First-principles data

ordered Hf0.5Ti0.5GeSi [F222], neutral C_i defect, 36-site supercell; rev-vdW-DF2; electronic density of states near the Fermi level (within about 0.4 eV): 0.353 states/eV per atom
cobalt distannide [I4/mcm], Al_Sn defect, 1 of 16 replaced; GGA-PBEsol; electronic density of states near the Fermi level (within about 0.4 eV): 0.549 states/eV per atom
PtCuAsS2 [Cmc2_1], Sb_Pt defect, 1 of 6 replaced; revPBE; electronic density of states near the Fermi level (within about 0.4 eV): 0.222 states/eV per atom
La3Al11 [C2/m], Zn substituting for Al (12-fold site), 1 in 22; r²SCAN; electronic density of states near the Fermi level (within about 0.4 eV): 0.317 states/eV per atom
Ge3C2S2 [P3], neutral S vacancy (3-fold site), 28-atom cell; r²SCAN+D3(BJ) (remark: doubtful: the cells may differ in a second way, such as a distortion that only some of them made, so their differences needn't come from the stated change); electronic density of states near the Fermi level (within about 0.4 eV): 0.195 states/eV per atom
Nb3W2C2N3 [P3m1]; GGA-PBE; electronic density of states near the Fermi level (within about 0.4 eV): 0.167 states/eV per atom
ordered Al2.5In0.5GaN3As [Imm2]; GGA-PBEsol (remark: doubtful: the k-mesh, or the interpolation on it, may be too coarse); electronic density of states near the Fermi level (within about 0.4 eV): 0.083 states/eV per atom
ordered W0.5Mo0.5N [P6_3/mmc], neutral H_i defect, 32-site supercell; AM05; electronic density of states near the Fermi level (within about 0.4 eV): 0.396 states/eV per atom
Li2Sn5 [P4/mbm], Bi_Sn defect (site 2 of 2), 10% Bi doping; GGA-PBEsol (remark: doubtful); electronic density of states near the Fermi level (within about 0.4 eV): 0.315 states/eV per atom
NbSnS4 [P3m1], neutral Nb vacancy, 24-atom cell; r²SCAN+D3(BJ); electronic density of states near the Fermi level (within about 0.4 eV): 0.178 states/eV per atom
BiRuO3 [R3c]; r²SCAN (remark: doubtful); electronic density of states near the Fermi level (within about 0.4 eV): 0.554 states/eV per atom
CoNiAg2Cu4 [Pm]; GGA-PBEsol; electronic density of states near the Fermi level (within about 0.4 eV): 0.723 states/eV per atom; spin polarization near E_F: -46.21 %; maximum local spin moment: 1.671 Bohr magnetons; ΔH_mix relative to CoAgCu2 (P3m1) and NiAgCu2 (P3m1): 8.586 meV atom⁻¹
MnFeTa2O8 [Cm]; GGA-PBEsol (remark: doubtful); electronic density of states near the Fermi level (within about 0.4 eV): 0.278 states/eV per atom; spin polarization near E_F: -27.20 %
ordered Ta0.25Nb0.75Al3 [Pmmm], vanadium atom occupying a Nb lattice site (site 2 of 2), 1 of 6 replaced; GGA-PBE; electronic density of states near the Fermi level (within about 0.4 eV): 0.185 states/eV per atom
Hf3TiN4 [Pmmm]; optB88-vdW; electronic density of states near the Fermi level (within about 0.4 eV): 0.341 states/eV per atom
HfMn3Fe3Ge6 [P2]; r²SCAN; electronic density of states near the Fermi level (within about 0.4 eV): 0.493 states/eV per atom; spin polarization near E_F: 4.21 %; maximum local spin moment: 2.821 Bohr magnetons